Simulation summary

CuN2Zr4 (#11), neutral zirconium vacancy defect (VZr) (3-fold site), relative to the pure elements, supercell of 28 atoms
functional: DFT-PBEsol
E_form: 3.85 eV

PdS4Zr2 (#141), neutral sulfur interstitial (S_i), relative to the pure elements, supercell of 28 atoms
functional: PET-OMat-S+D3(BJ) (machine-learned potential)
E_form: 0.56 eV